DFT results

Within r²SCAN+rVV10, a (100) slab of La$_{4}$Bi$_{2}$S$_{9}$ (space group Pnma) (terminated by half a plane of S, with S, La, BiS, Bi, S, S, S, S, La, La, La, S, S, S, S, La, La, La, S, S, S, S, Bi, BiS, La, S, 2 S and S beneath, from the bulk band edges) is found to have an ionization potential (IP) of 5.81 eV.

A H$_\text{i}$ center in Ba$_{2}$OSe (space group Pmn2$_{1}$) (growth conditions giving the lowest defect formation energy) was studied in r²SCAN+rVV10 with HSE06 band edges, where its energy of formation for net charge +1 with the electron chemical potential at the VBM equals -0.99 eV and its energy of formation for net charge -1 with the electron chemical potential at the VBM equals 3.17 eV.

A (103) slab of SmRuSi (space group P4/nmm) (terminated by Si (out of RuSi), with Sm, Ru (out of RuSi) and RuSi beneath) was studied in r2SCAN, where its mean of the two principal surface stresses (tension positive) equals -0.1 N/m.

Within r2SCAN, Ti5N2 (space group C2/c) is found to have a nearest-neighbour Ti–N distance of 2.06 Å.

A (110) slab of YbNi$_{4}$Cd (space group F-43m) (terminated by half a plane of Ni, with YbNi$_{2}$Cd beneath) was studied in r2SCAN, where its E$_{surf}$ equals 1.82 J m-2.

A (100) slab of GaSb (terminated by half a plane of Ga, with Sb beneath, from the bulk band edges) was studied in HSE06, where its EA equals 3.67 eV. In the lab, GaSb (cubic, F-43m) shows an electron affinity of 4.06 eV (300 K).

Within r²SCAN+rVV10, CoRhSe$_{4}$ (space group P2/m) is found to have a computed E$_{g}$ (1L) of 0.00 eV.

A (100) slab of GdP$_{5}$ (space group P2$_{1}$/m) (terminated by half a plane of Gd, with 3 P, 2 P, 2 P, 3 P, 2 Gd and 3 P beneath) was studied in r2SCAN, where its E$_{surf}$ equals 0.71 J m-2.